Computed values

[vdW-DF2] AuAg2Sn4 [C2/m], +1.5% biaxial strain in the (001) plane: mean density of states in a window of roughly ±0.2 eV centred on E_F = 0.409 states/eV per atom
[SevenNet-l3i5 (machine-learned potential)] BaMn₂Ge₂ [I4/mmm], +2% biaxial strain in the (001) plane, other dimensions held (remark: doubtful: it relaxed to a cell whose proportions differ from the given one's by over 8%): energy relative to the unstrained structure = 5.582 meV atom⁻¹, mean in-plane stress σ_∥ (positive = tensile) = 1.814 GPa
[r2SCAN meta-GGA] NiIr2Se4 [C2/m]: ΔE_f = -0.24 eV per atom
[r2SCAN+SOC] Ta₃ZnN [Cmcm] (remark: doubtful: it includes the strain energy of another functional's geometry): ΔE_f = -0.62 eV per atom
[MACE-MPA-0 (machine-learned potential)] RuCo2Ir2ZnGa2 [P4mm]: ΔE_f = -0.11 eV per atom
[SCAN] HfTi₂PdNi₃P₄ [Pm], at 4 GPa: mean density of states in a window of roughly ±0.4 eV centred on E_F = 0.326 states/eV per atom
[PBE+U] Cu₂MnO₂F [P1̄]: net spin moment = 0.67 μ_B/atom
[r2SCAN+D3(BJ)] AuH₄WNTe₄ [I4̄]: ΔE_f = -0.14 eV per atom
[HSE06 hybrid DFT] Ni₂AuIn₂ [P3m1]: ΔE_f = -0.18 eV per atom
[WC] alpha-Zr [P63/mmc]: mean density of states in a window of roughly ±0.2 eV centred on E_F = 1.113 states/eV per atom, mean carrier speed at the Fermi energy = 2.872 10⁵ m/s
[MACE-MPA-0+D3(BJ) (machine-learned potential)] Cs₂Sr₂STe₂ [C2/m]: bulk modulus B = 18 GPa
[DFT (PBEsol)] Mn2FeSi [F-43m] (remark: doubtful): bulk modulus B = 255 GPa